Calculated properties

HSE06 on r2SCAN geometries predicts that an O atom (bonded to 2 In and 2 Zn; 2.69 Å from the defect) at an O vacancy (charge +2; the missing O was bonded to 1 In and 2 Ga; nearest metals Ga at 1.9 Å, Ga at 2.2 Å, In at 2.3 Å, Zn at 2.8 Å and Zn at 2.9 Å) in glassy InGaZnO4 (remark: such values missed their lab check; a learned potential made the glass) has an oxygen-17 quadrupolar coupling C_Q of -3.13 MHz.
HSE06 ΔSCF on r2SCAN geometries gives N on Si's site next to S on Si's site in diamond cubic Si (Fd-3m) (charge +1, atom: S with 3 Si at 2.31 Å, part of the defect) (remark: such values missed their lab check, which had only other elements; one k-point can split like atoms by about 0.3 eV; less sure, as charge may have moved towards the hole) a S 2p core-level shift with respect to S_Si in the 0 charge state of 0.54 eV.
r2SCAN-D4//ωB97X-D3(BJ) gives the gas-phase dissociative ionization e⁻ + C3F3 → CF2C + CF⁺ + 2 e⁻ (parent molecule: trifluoropropargyl radical) (remark: not checked against measurements) a thermochemical onset at 0 K of 15.30 eV.
r2SCAN ΔSCF on r2SCAN+rVV10 geometries predicts that a C atom (bonded to H and 2 N; C-N 1.33 to 1.35 Å) of intact adsorbed 1,2,4-triazole on OH-terminated amorphous HfO2 (6.7 OH nm⁻²) (θ = 0.84 nm⁻²) (remark: its lab check passed, but had no case like this; one small patch, and a learned potential made the glass; less sure, as electrons probably drifted into a level that the hole pulls down) has a C 1s binding energy (referenced to the vacuum level of the adsorbate-free surface, calibrated to one measured line) of 291.26 eV.